Simulation summary

compound	symmetry	system	method	remark	result
m-hafnium oxide	-	defect pair of an Y-on-Hf substitution and a Nb-on-Hf substitution, charge -1, spin 1/2, about C1 symmetry, nucleus: Hf with 7 O at 2.06 to 2.25 Å, 3.44 Å from the atom with the most spin	r²SCAN on HSE06 geometries	-	net spin within the atom's Voronoi cell 0.006 electrons
4H-silicon carbide	P63mc	defect pair of a vanadium-on-Si substitution and a F-on-C substitution, 4H polytype, charge +1, spin 3/2, on the hexagonal site of C and the quasi-cubic site of Si, about C1 symmetry, nucleus: F with 2 Si at 1.91 Å and 1 V at 2.05 Å, part of the defect, 2.05 Å from the atom with the most spin	r²SCAN on HSE06 geometries	this charge is never the stable one; a state with opposed spins is lower; the ground state is unsure	net spin within the atom's Voronoi cell 0.146 electrons
monoclinic ZrO2	P21/c	Cl on O's site next to La on Zr's site, charge -1, spin 1/2, on the O site with 3 Zr at a mean 2.09 Å, about C1 symmetry, nucleus: Zr with 7 O at 2.06 to 2.30 Å, 3.09 Å from the atom with the most spin	DFT-HSE06	-	net spin within the atom's Voronoi cell 0.180 electrons; atomic s spin population ρs (PAW sphere) 0.011 electrons; Np↑ − Np↓ in the atom's PAW sphere 0.001 electrons; d contribution to the site's PAW-sphere spin magnetisation 0.125 electrons; f-projected spin magnetization within the atom's PAW sphere 0.001 electrons
cubic yttrium oxide	-	Fe-on-Y substitution, charge +1, spin 2, on the Y site with 6 O at a mean 2.28 Å, about Ci symmetry, nucleus: Fe with 6 O at 1.94 to 2.26 Å, part of the defect and with the most spin	DFT-HSE06	-	net spin within the atom's Voronoi cell 3.764 electrons; atomic s spin population ρs (PAW sphere) 0.027 electrons; Np↑ − Np↓ in the atom's PAW sphere 0.025 electrons; d contribution to the site's PAW-sphere spin magnetisation 3.677 electrons
hexagonal La2O3	P-3m1	Y on La's site next to Zr on La's site, charge 0, spin 1/2, about Cs symmetry, nucleus: La with 7 O at 2.34 to 2.77 Å, 6.46 Å from the atom with the most spin, mean of 2 alike	r²SCAN on HSE06 geometries	this charge is never the stable one	net spin within the atom's Voronoi cell 0.005 electrons